Calculated properties

When As4 Ba2 La5 S3 (I4/mmm, no. 139) is calculated with r2SCAN meta-GGA, the surface energy of the lowest termination of the easiest face is 0.29 J/m² and the work function of the lowest termination of the easiest face is 1.70 eV.
We ran r2SCAN meta-GGA on BaCaFeCu3As4 (Cmmm) and found that its surface energy of the lowest termination of the easiest face is 0.45 J/m².
When K1 Sb2 Te2 Th1 Y2 (P6<sub>3</sub>/mmc, no. 194) is calculated with r2SCAN+rVV10, the surface energy of the lowest termination of the easiest face is 0.52 J/m² and the work function of the lowest termination of the easiest face is 1.19 eV.
When Si1 Tc1 W8 (P4mm, no. 99) (element: Si) is calculated with r2SCAN meta-GGA, the surface energy of the lowest termination of the easiest face is 3.05 J/m², the work function of the lowest termination of the easiest face is 4.84 eV and the share of Si in the easiest face as seen from above is 10 %.
When Mn1 Sn4 Ti1 (P6<sub>2</sub>22, no. 180) is calculated with r2SCAN meta-GGA, the surface energy of the lowest termination of the easiest face is 0.62 J/m² and the work function of the lowest termination of the easiest face is 4.55 eV.
When B3 Cs1 Ni3 (Cmcm, no. 63) is calculated with r2SCAN meta-GGA, the surface energy of the lowest termination of the easiest face is 0.02 J/m².
When Ca1 S2 Sc1 (R-3m, no. 166) is calculated with r2SCAN meta-GGA, the surface energy of the lowest termination of the easiest face is 0.60 J/m² and the work function of the lowest termination of the easiest face is 2.27 eV.
When C7 Hf6 Nb2 (Fm-3m, no. 225) is calculated with r2SCAN meta-GGA, the surface energy of the lowest termination of the easiest face is 1.76 J/m² and the work function of the lowest termination of the easiest face is 3.40 eV.
We ran r2SCAN+rVV10 on Cs1 Sc12 Si2 Te12 (P2/m, no. 10) and found that its surface energy of the lowest termination of the easiest face is 0.24 J/m² and its work function of the lowest termination of the easiest face is 1.09 eV.
When Ge5 N2 Sr6 (Pmmn, no. 59) is calculated with r2SCAN meta-GGA, the surface energy of the lowest termination of the easiest face is 0.72 J/m² and the work function of the lowest termination of the easiest face is 2.97 eV.
We ran r2SCAN+rVV10 on Ac3 Se2 Te2 (I2<sub>1</sub>3, no. 199) and found that its surface energy of the lowest termination of the easiest face is 0.42 J/m².
When Au38 Cs1 Y18 (Fmm2, no. 42) is calculated with r2SCAN meta-GGA, the surface energy of the lowest termination of the easiest face is 1.14 J/m².